At the transition-state theory on r2SCAN+rVV10 level, the reaction BuSH → SBu* + H* (by S-H scission, opening one of the surface's Si-O bonds; BuSH = butanethiol) on methyl-functionalized amorphous SiO2 (model of SiOCH) with 2.8 Si-CH3/nm² and 1.4 OH/nm² (A = 1.45 nm², P = 10 Pa) (remark: this method missed its lab check on sticking probabilities; one patch of a glass that a learned potential made; the product can fall back, so it assumes a further step that takes 1 s; the slab may have a lower form) shows a base-10 logarithm of the per-site net rate in s⁻¹ at 150 °C, assuming no competing reactions of -10.9, a base-10 logarithm of the per-site net rate in s⁻¹ at 250 °C, assuming no competing reactions of -11.4, a base-10 logarithm of the per-site net rate in s⁻¹ at 350 °C, assuming no competing reactions of -11.8 and a base-10 logarithm of the per-site net rate in s⁻¹ at 450 °C, assuming no competing reactions of -12.1.